Crystal & System & Theory & Unit-cell edge length a [Å] & Lattice parameter c [Å] \\
\hline
GaN (wurtzite, compensated vacancies, cation sites 4.17% vacant, N sites 4.17% vacant) & variable-cell relaxation to zero stress, Ga$_{46}$N$_{46}$ supercell & DFT-PBEsol & 3.194 & 5.210 \\